Calculated properties

When arsenic in an interstitial position in rutile MgF2 is calculated with HSE06, the distance from the As atom to its nearest neighbour, F (charge +5) is 1.73 Å, the distance from the As atom to its nearest neighbour, F (charge +3) is 1.82 Å, the distance from the As atom to its nearest neighbour, F (charge +2) is 1.89 Å, the distance from the As atom to its nearest neighbour, F (charge +1) is 1.95 Å, the distance from the As atom to its nearest neighbour, F (charge 0) is 2.02 Å and the distance from the As atom to its nearest neighbour, F (charge -1) is 1.90 Å.
We ran HSE06 on an arsenic substitutional on fluorine in fluorite CaF2 and found that its distance from the As atom to its nearest neighbour, F (charge +6) is 1.72 Å, its displacement of the As atom from the lattice site (charge +6) is 0.00 Å, its distance from the As atom to its nearest neighbour, F (charge +4) is 1.83 Å, its displacement of the As atom from the lattice site (charge +4) is 1.81 Å, its distance from the As atom to its nearest neighbour, F (charge +3) is 1.89 Å and its displacement of the As atom from the lattice site (charge +3) is 1.91 Å.